- hexagonal gallium nitride, Cr<sub>Ga</sub> center, charge 0, spin 3/2, about C1 symmetry, nucleus: Cr with 4 N at 1.95 to 1.99 Å, part of the defect and with the most spin: HSE06 (remark: transition-metal guests' couplings missed their lab check; the orbital term is left out, and may be large) isotropic component of the chromium-53 hyperfine tensor 21.5 MHz, b(⁵³Cr) (hyperfine convention A∥ = a<sub>iso</sub> + 2b) 4.89 MHz
- layered hexagonal (held flat) AlN with compensating vacancies on 4.17% of the cation sites and compensating vacancies on 4.17% of the N sites, relaxed lattice, Al<sub>46</sub>N<sub>46</sub> simulation cell: HSE06 on r2SCAN+rVV10 geometries (remark: this method missed its lab check) calculated band gap (counting any defect levels) 2.8 eV
- Nb2AlC MAX phase (P63/mmc): r2SCAN a 3.1052 Å, lattice parameter c 13.949 Å; vs observed: a = 3.1, c = 13.8 Å (MAX phase)
- a free-standing (100) film of 6 cation layers cut from non-polar orthorhombic (Pbcn) ZrO2, indexed on a 5.0 × 5.6 × 5.2 Å cell, with 2 H2O taken up on each face per 29 Å² cell: LDA on r2SCAN+rVV10 geometries (remark: not checked against measurements; the Pbcn crystal isn't quite a minimum) relative energy (references: bulk monoclinic P21/c and free H<sub>2</sub>O, 0 K) 72.8 meV per cation
- decomposition of surface-bound CH<sub>3</sub>CH(CH<sub>2</sub>)NC(CH<sub>3</sub>)NCH(CH<sub>3</sub>)CH<sub>3</sub> to surface-bound CH<sub>3</sub>CH(CH)NC(CH<sub>3</sub>)NCH(CH<sub>3</sub>)CH<sub>3</sub> and hydrogen adatom on Co(0001): optB88-vdW//rev-vdW-DF2 (remark: not checked against measurements) energy change of the surface reaction, each species adsorbed on its own -0.08 eV
- Ag (silver) (Fm-3m), S adatom on the (111) surface, S adsorbed at a mid-terrace hcp site, coordinated to 3 terrace Ag atoms, on unreconstructed stepped (557) with 14.1 Å terraces and close-packed, square-microfacet A steps, one S every 8.6 Å along the step direction: r2SCAN+rVV10 on rescaled PBEsol geometries (remark: not checked against measurements; sensitive to the k-mesh) energy relative to the most stable terrace site 0.15 eV
- isolated neutral Ca–I atom pair, lowest electronic state found, unrestricted calculation: scalar-relativistic r2SCAN 2M_S at R = 2 Å 1, 2M_S at R = 2.2 Å 1, 2M_S at R = 2.4 Å 1
- KAu4Sn6 (Fddd), r2SCAN structure, axes a < b < c: HSE06 + Boltzmann transport with a constant mean free path (remark: the same calculation in r2SCAN missed its lab check; so anisotropic that a polycrystal's value can lie far from the mean) ordinary low-field Hall coefficient R<sub>H</sub> for B ∥ a at 295 K (negative for electrons) 12.7 ×10⁻¹⁰ m³/C, ordinary R<sub>H</sub> (B ∥ b, B → 0, 295 K) 5.83 ×10⁻¹⁰ m³/C, ordinary part of the weak-field Hall coefficient at 295 K for H//c (R<sub>H</sub> < 0 if electron-like) 6.45 ×10⁻¹⁰ m³/C, orientation-averaged normal Hall coefficient at 295 K (low field, negative for n-type conduction) 8.33 ×10⁻¹⁰ m³/C
- gas-phase dissociative electron attachment e⁻ + InH2(OMe) → InH2⁻ + OCH3: PBE0-D3(BJ)//ωB97X-D3(BJ) (remark: not checked against measurements) thermochemical threshold at 0 K 1.80 eV
- interstitial B at the coincidence interface of NiAl(110) with bcc Ta(110), one solute atom per 0.70 nm², matched at 2:3 surface cells, rotated by 0°, Ta strained by 0.1% and 0.1%: RPBE (remark: the same calculation in r2SCAN missed its lab check; an idealized interface, with no sites tried inside the Ta; the conductor would break within itself first) Δ(2γ_int) per solute atom in the Rice-Wang model, solute on the Ta fracture surface (negative = embrittling) 0.78 eV
- Σ3 (55-1)/(117)[1-10] asymmetric tilt boundary in a diamond-cubic Ge bicrystal: HSE06 (remark: not checked against measurements; may not be converged; may depend on the cell's size) work of separation of the interface 1.93 J m⁻²
- an O vacancy in amorphous In-Ga-Zn oxide (In:Ga:Zn = 2:1:3), 162-atom sample no. 3, Fermi level at the conduction band minimum, against ½O2: HSE06 (remark: a learned potential made the glass; not checked against measurements; corrected for the glass's own relaxation) formation energy of the most favorable site in the +2 charge state 1.43 eV
- isolated neutral Ga–Lu atom pair, pair potential normalized to the Coulomb repulsion of the bare nuclei, lowest electronic state obtained: scalar-relativistic r2SCAN (remark: not checked against measurements) screening function at r = 2.4 Å -0.000109
- amorphous HfO<sub>2</sub> with 6.7×10¹⁴ OH/cm², reaction C6H5S* + H2O → PhSH + OH* at a full inhibitor layer of benzenethiol (bound by PhSH + OH* → C6H5S* + H2O; 4.2 per nm²), A = 1.19 nm² per cell: r2SCAN+rVV10 (remark: this method missed its lab check on layers' densities and losses; a higher saddle may lie on the way; an unconfirmed saddle; one patch of a glass that a learned potential made; the top comes before the co-reactant splits) reaction barrier from the adsorbed state 1.27 eV, apparent barrier (transition state vs. separated reactants) 0.15 eV
- aqueous cleavage of the Si-N bond of Si(NH2)2(OH)-NHSiH3 (a cluster model of silicon nitride) by water (helped by acetic acid), explicit solvation by 3 further H2O, 1 mol dm⁻³ etchant, by an associative mechanism: r2SCAN-D4/SMD//B3LYP-D4 (remark: this method missed its lab check; probably overstates the barrier, as another protonated group would leave first; ωB97M-V's Si-N barriers are far below those from measured etch rates) largest free energy barrier at 25 °C measured from the reactants or any preceding minimum 37.1 kJ/mol, common logarithm of the transition-state theory (TST) rate per bond per second in 1 molar etchant at 25 °C 6.3
- isolated neutral N–Pt atom pair, CM-frame energies, classical scattering off the repulsive wall of the lowest electronic state found: scalar-relativistic MP2 (remark: not checked against measurements) σ<sub>m</sub> at 100 eV 2.69 Å², σ<sub>m</sub> at 300 eV 1.70 Å², σ<sub>m</sub> at 1000 eV 0.896 Å², σ<sub>m</sub> at 3000 eV 0.428 Å²
- B20-structured CoSi(001) / TiN(111) (Ti-terminated) coincidence interface containing interstitial H, areal solute density 1/1.15 nm⁻², commensurate 6:15 surface cells, θ = 0°, ε(TiN) = 1.5%, -2.4%: r2SCAN (remark: not checked against measurements; an idealized interface, with no sites tried inside the TiN; the host has moments that may be an artifact; the interface was relaxed in a higher electronic state; the conductor would break within itself first) E<sub>FS</sub>^seg, bulk CoSi interstitial site to TiN fracture surface (negative if bound) -2.23 eV
- Co(PF<sub>3</sub>)<sub>4</sub>* on Si-terminated CoSi<sub>2</sub>(111): optB88-vdW//rev-vdW-DF2 (remark: the same calculation in rev-vdW-DF2 missed its lab check; the surface itself rearranges) formation energy relative to Co(s), HF(g), PH<sub>3</sub>(g) and H<sub>2</sub>(g) -8.43 eV
- cubic boron arsenide, Cr<sub>i</sub> center, charge state q = 0: PBEsol (partly with r2SCAN force constants) + T-matrix and Boltzmann transport (remark: the same calculation in r2SCAN missed its lab check; from a small supercell, whose images affect the defect strongly) phonon thermal conductivity at room temperature and a defect density of 1 × 10¹⁷ cm⁻³ 1210 W/mK, 300 K lattice thermal conductivity at a defect density of 1E18 cm-3 941 W/mK, κ<sub>ph</sub> (T = 300 K, n<sub>def</sub> = 1 × 10¹⁹ cm⁻³) 370 W/mK, lattice heat conductivity for 1 × 10²⁰ defects per cubic centimetre at room temperature 118 W/mK, lattice thermal conductivity (LTC) with 1 × 10^21 defects/cm^3 at room temperature 49.7 W/mK
- NbI<sub>5</sub>* + SiCl<sub>3</sub>* -> NbI<sub>4</sub>* + SiCl<sub>3</sub>I* on Si-terminated NbSi<sub>2</sub> (10-12): optB88-vdW//rev-vdW-DF2 (remark: this method puts whole depositions too far uphill; the surface itself rearranges) energy change of the surface reaction, each species adsorbed on its own -0.03 eV
- gas-phase dissociative electron attachment e⁻ + VCl3(NMe2) → VCl3 + NMe2⁻: B2GP-PLYP-D3(BJ)//ωB97X-D3(BJ) (remark: not checked against measurements; spin-contaminated) thermochemical threshold at 0 K 1.82 eV
- a free-standing (100) film of 4 cation layers cut from β (C2/m) Ga2O3, indexed on a 12.2 × 3.0 × 5.8 Å cell, bare: r2SCAN on r2SCAN+rVV10 geometries (remark: not checked against measurements) specific surface energy (mean of both faces) 0.7 J m⁻², energy relative to the bulk β (C2/m) phase 184.2 meV per cation, magnitude of the vacuum-level step across the film 0.01 eV
- Zr<sub>4</sub>NiP (P4/mcc), crystal structure from r2SCAN: PBEsol areal ballistic conductance for transport normal to the (001) plane 0.445 ×10¹⁵ S/m², areal ballistic conductance for transport normal to the (100) plane 0.381 ×10¹⁵ S/m², areal ballistic conductance for transport normal to the (110) plane 0.383 ×10¹⁵ S/m², areal ballistic conductance for transport normal to the (101) plane 0.447 ×10¹⁵ S/m², areal ballistic conductance for transport normal to the (111) plane 0.439 ×10¹⁵ S/m²
- dissociation of adsorbed COOH into adsorbed CO and OH on Si-terminated C49 TiSi<sub>2</sub>(021) (lattice parameters a < c < b): RPBE//rev-vdW-DF2 (remark: not checked against measurements) energy change of the surface reaction, each species adsorbed on its own -0.74 eV
- α-Al2O3 (R-3c), interstitial O, in its lowest form at each charge: DD-r2SCAN (remark: not checked against measurements) lowest principal elastic dipole moment at charge 0 (positive sign: defect expands the lattice) 10.0 eV, median of the three elastic dipole tensor eigenvalues for the defect with charge 0 (positive when the crystal tends to expand) 11.1 eV, maximum eigenvalue of the elastic dipole tensor P<sub>ij</sub> for q = 0 (positive = expansive) 18.0 eV
- gaseous AsH2(OMe), name: methoxyarsine: binary-encounter-Bethe (BEB) theory on Hartree-Fock orbitals with an ωB97M-V threshold (remark: not checked against measurements) total electron ionization (EI) cross-section maximum 8.54 Å², electron kinetic energy at the ionisation cross-section peak (E<sub>peak</sub>) 74 eV
- the reaction Mo(C6H6)(CO)3* + O* → Mo(CO)3* + cyclo[CH(O)CHCHCHCHCH]* on Mo(110): harmonic transition-state theory on r2SCAN+rVV10//rev-vdW-DF2 (remark: the same calculation in rev-vdW-DF2 missed its lab check on barriers; only an estimate, as no saddle converged) log10 k<sub>fwd</sub> (s⁻¹ per site, unit coverages) at 200 °C -23.5, log10 k<sub>fwd</sub> (s⁻¹ per site, unit coverages) at 300 °C -17.1, log10 k<sub>fwd</sub> (s⁻¹ per site, unit coverages) at 400 °C -12.6, lg(k<sub>rev</sub>/s⁻¹) at 300 °C, site-normalised, unit coverages -8.7
- gas-phase ion-pair process e + MoCl<sub>5</sub>(SH) → MoCl<sub>4</sub>(SH)⁺ + Cl⁻ + e with the cation as an ion–neutral complex: ωB97M-V//ωB97X-D3(BJ) (remark: not checked against measurements) thermochemical threshold at 0 K 5.54 eV
- interstitial H near the interface of SiO2 on Si0.75Ge0.25(110) strained to Si, 8.5 Å into the Si0.75Ge0.25 from interface 2, bonded to 2 Si at charge +1, bonded to 1 Si at charge -1: r2SCAN (remark: one site in one model; the same calculation in HSE06 missed its lab check) effective correlation energy U for defect charge q = 0 -0.39 eV
- 4H-silicon carbide (P6<sub>3</sub>mc), (C<sub>Si</sub> + V<sub>Si</sub>) complex, 4H polytype, charge -2, spin 1, on the hexagonal site of Si and the quasi-cubic site of Si, about C1 symmetry, nucleus: Si with 4 C at 1.83 to 1.93 Å, 3.53 Å from the atom with the most spin: r2SCAN on HSE06 geometries spin density integrated over the atom's Voronoi cell 0.004 electrons
- polar orthorhombic HfO<sub>2</sub> (space group 29) with cation-site La at 6.25% and compensating O vacancies on 1.56% of the O sublattice, film orientation (001), +2% biaxial strain, Hf<sub>30</sub>La<sub>2</sub>O<sub>63</sub> simulation cell, one quasi-random structure: PBEsol (remark: not checked against measurements) lattice constant a 5.364 Å, lattice parameter b 5.145 Å, lattice constant c 5.028 Å
- amorphous oxide with a metal composition of In:Ga:Zn = 3:1:1, O atom (bonded to 4 In; 3.03 Å from the defect) at an O vacancy holding two H (charge 0; as two H on metals; the missing O was bonded to 3 In; nearest metals In at 2.0 Å, In at 2.2 Å, In at 2.5 Å, Zn at 2.6 Å and In at 3.6 Å): LAK on r2SCAN geometries (remark: such values missed their lab check; a learned potential made the glass) C_Q (e²qQ/h) of ¹⁷O -0.90 MHz